Crystal	Symmetry	System	Method	Remark	Result
Ag2Y	Fd-3m	-	PBE	-	volume 21.8 Å³ per atom
Pt₃Au	Pm3̄m, no. 221	on the lattice of Fe3Au	PET-OMat-S (machine-learned potential)	-	longitudinal speed of sound in a polycrystal 5.352 km/s; transverse speed of sound in a polycrystal 2.127 km/s; elastic Debye temperature 302.1 K
GeSi₂N₄	R3m, no. 160	at 5 GPa	GFN1-xTB (tight binding)	-	volume 9.2 Å³ per atom
chalcopyrite MgSiAs₂	-	-	MACE-MPA-0 (machine-learned potential)	-	elastic constant C44 37.74 GPa; Poisson's ratio (Hill average) 0.336; longitudinal speed of sound in a polycrystal 5.411 km/s; transverse speed of sound in a polycrystal 2.687 km/s; elastic Debye temperature 311.1 K
Ge₄Si	Imma, no. 74	-2.25% biaxial strain in the (010) plane	Tersoff (force field)	-	energy relative to the unstrained cell 13.41 meV/atom; mean in-plane stress, positive in tension -4.482 GPa
SiGe₃O₈	Immm, no. 71	-2% biaxial strain in the (001) plane	rigid-ion Morse (force field)	-	volume 8.9 Å³ per atom
Sm₂Ni₉Zn₃	C222, no. 21	-	PBE	-	formation energy -0.25 eV per atom
Pb₂SeTe	P4mm, no. 99	+1% uniaxial strain along [001], other dimensions held	r2SCAN	-	lowest optical phonon at the zone centre (negative if imaginary) -41.01 cm⁻¹
TaW₂Mo	Pmmm, no. 47	-	r2SCAN	doubtful: it includes the strain energy of another functional's geometry	formation energy -0.10 eV per atom
In₄N₃Cl₃	Cm, no. 8	-0.5% biaxial strain in the (001) plane	PBEsol	doubtful: the gap is so narrow that the bands may be crossed or inverted	calculated smallest direct gap 0.482 eV
cubic perovskite PbZrO₃	-	-	PBEsol	-	electron effective mass 0.26 electron masses
In₅Al₂N₇	C2, no. 5	+0.8% biaxial strain in the (001) plane	PBEsol	-	volume 14.0 Å³ per atom